Computed values

| formula | system | method | remark | log10 of the zero-point-energy-corrected forward reaction frequency in Hz (s⁻¹) at 125 °C | log10 of the zero-point-energy-corrected forward reaction frequency in Hz (s⁻¹) at 400 °C | log10 k<sub>r</sub> (s⁻¹, ZPE-corrected, T = 125 °C) | log10 k<sub>r</sub> (s⁻¹, ZPE-corrected, T = 400 °C) |
|---|---|---|---|---|---|---|---|
| regular Si-O bond near the interface of SiO<sub>2</sub>-covered GaN(1-100) | 1.3 Å into the amorphous SiO2 from interface 1, total charge 0, reaction: Si-O + H2O → Si-OH + H-O | HSE06 + transition-state theory with a kT/h prefactor | one path at one site in one model; the bonds that change differ from those named; may include a change elsewhere in the stack; not checked against measurements | -13.1 | -2.2 | -17.6 | -4.9 |
| germanium dangling bond with two Si back-bonds and one Ge back-bond near the SiO<sub>2</sub>/Si<sub>0.5</sub>Ge<sub>0.5</sub>(001) interface, Si<sub>0.5</sub>Ge<sub>0.5</sub> relaxed | 0.5 Å into the Si0.5Ge0.5 from interface 2, total charge 0, reaction: Ge• + H2O → Ge-OH + H | HSE06 + transition-state theory with a kT/h prefactor | one path at one site in one model; the released atom ends up bonded, not free; not checked against measurements | -0.7 | 5.1 | 2.8 | 7.1 |